Computed values

formula, symmetry, case, functional, remark, result
PdPtGe, I-4m2, "(1 0 0) facet, 6.0 Å film", DFT (LDA), -, density of states within about 0.2 eV of the Fermi level 0.296 states/eV per atom
CaLaAgTe3, P21/m, "(1 1 0) facet, 7.7 Å film", DFT (LDA), -, electron affinity 3.7 eV
TlGeF2Br, P21/m, "two-dimensional crystal, 3 layers", TM, doubtful: the cell may not be fully relaxed, computed band gap 2.7 eV
KRh2P2, I4/mmm, "(1 0 1) facet, 11.1 Å film", DFT (LDA), doubtful: it includes the strain energy of another functional's geometry, surface energy 1.2 J/m2